Calculated properties

Compound & Symmetry & Case & Method & Remark & Result \\
\hline
(100) PdPb2Br6 surface & #14 & outermost layer Br, subsurface Pb, from the bulk band edges & HSE & - & electron affinity 4.89 eV \\
(11-1) Fe2Rb4O5 surface & #15 & outermost layer RbO, subsurface Rb, from the bulk band edges & r2SCAN+U & - & ionization energy 3.13 eV \\
monoclinic HfO2 & P21/c & Mg on Hf's site next to interstitial F & r²SCAN & Mg_Hf–F_i can rearrange into a lower defect & metastable transition level above valence band (-2/-3) 1.29 eV \\
Sr2P2O7 & Pnma & (011) surface, ending in Sr over O & r²SCAN & - & outer atoms move out from slab middle (Sr) -0.45 Å \\